Calculated properties

Formula & Space group & Theory & Remark & Result \\
\hline
ferroelectric orthorhombic HfO2(110)/Gd3NbO7(100) & - & r2SCAN+rVV10 & - & interface separation energy 2.58 J/m^2; minimum distance across the interface d_min 1.92 Å; potential step due to the interface dipole 1.59 eV \\
Fm-3m NaH(100) on Fd-3m Ge(110), fit 2 & - & r2SCAN+rVV10 with HSE06 band edges & - & valence band discontinuity ΔEv (positive if higher in the film) -1.95 eV; conduction band discontinuity ΔEc (positive if higher in the film) 2.27 eV \\
film of ZnSnP2(110) on SrTiO3(110) & - & r2SCAN+rVV10 with HSE06 band edges & - & valence band discontinuity ΔEv (positive if higher in the film) 2.89 eV; conduction band discontinuity ΔEc (positive if higher in the film) 1.27 eV \\
bilayer with Bi2Se3 on top of SiH & - & r2SCAN+rVV10 with HSE06 band edges & - & conduction band discontinuity ΔEc (positive if higher in the top layer) -2.76 eV \\
Cu(110)/ZrS2 monolayer & - & r2SCAN+rVV10 & - & Wad (unrelaxed) 1.31 J/m^2; interface distance d 1.99 Å; contact work function 4.51 eV; vacuum level shift on adding the 2D layer 0.730 eV \\
NiPS3(001)/Si(111) & - & r2SCAN+rVV10 & - & minimum distance across the interface d_min 2.28 Å \\
Ti2AlC(0001)/AlF3(0001) & - & r2SCAN+rVV10 & this method failed a lab check: work of separation & interface separation energy 2.32 J/m^2 \\
Au on ZnSe(110) & - & r²SCAN & - & interface energy per unit area 0.911 J/m^2 \\
Pnma NiGe(011) on Pmc21 AlInN2(110) [wurtzite (10-10)] & - & r2SCAN+rVV10 with HSE06 band edges & this method failed a lab check: a barrier's change between two metals on one substrate & Schottky barrier height for electrons 0.269 eV; Schottky barrier height for holes 2.25 eV \\
TeO2(100) (paratellurite type) covered by Au(001) & - & r2SCAN+rVV10 & this method failed a lab check: a work of adhesion's change between two substrates & work of interfacial separation per unit area 0.440 J/m^2; adhesion work (no more than twice the surface energy of the metal) 0.441 J/m^2; contact angle (CA) 133 degrees \\
Ta(111)/SrMg2Bi2(0001) & - & r2SCAN+rVV10 & this method failed a lab check: work of separation & interface separation energy 2.52 J/m^2 \\
Sr2CaO3 & P-3m1, no. 164 & r²SCAN & - & volume per atom 16.0 Å³/atom \\